According to r2SCAN, copper substituting for tantalum in B-Ta<sub>2</sub>O<sub>5</sub> (remark: this charge state isn't settled) has a closest copper–oxygen distance, charge state +4 of 1.86 Å and a Cu dopant offset from the lattice site at q = +4 of 0.57 Å. According to r2SCAN, the copper interstitial in MgO (remark: this charge state isn't settled) has a closest copper–oxygen distance, charge state 0 of 2.06 Å. According to DD-RSH-CAM, the copper interstitial in cubic Sc<sub>2</sub>O<sub>3</sub> (remark: the guest may have taken a host atom's site; this charge state isn't settled) has a closest copper–oxygen distance, charge state -1 of 1.96 Å. According to DD-RSH-CAM, copper substituting for titanium in anatase (TiO<sub>2</sub>) (remark: this charge state isn't settled) has a closest copper–oxygen distance, charge state -2 of 2.00 Å and a Cu dopant offset from the lattice site at q = -2 of 0.00 Å. At the HSE06 level, copper substituting for yttrium in trigonal YOF (remark: this charge state isn't settled) shows a closest copper–oxygen distance, charge state -2 of 1.95 Å, a Cu dopant offset from the lattice site at q = -2 of 0.86 Å, a closest copper–oxygen distance, charge state -4 of 1.93 Å and a Cu dopant offset from the lattice site at q = -4 of 0.86 Å. At the DD-RSH-CAM level, the copper interstitial in ZrO<sub>2</sub> (space group Pca2<sub>1</sub>) (remark: this charge state isn't settled) shows a closest copper–oxygen distance, charge state -2 of 2.05 Å and a closest copper–oxygen distance, charge state -3 of 2.01 Å. At the DD-RSH-CAM level, the copper interstitial in bixbyite In<sub>2</sub>O<sub>3</sub> shows a closest copper–oxygen distance, charge state +3 of 1.98 Å, a closest copper–oxygen distance, charge state +2 of 2.03 Å and a closest copper–oxygen distance, charge state +1 of 1.91 Å. According to DD-RSH-CAM, the copper interstitial in WO<sub>3</sub> (space group P2<sub>1</sub>/c) has a closest copper–oxygen distance, charge state +3 of 1.76 Å, a closest copper–oxygen distance, charge state +2 of 1.96 Å and a closest copper–oxygen distance, charge state +1 of 2.23 Å.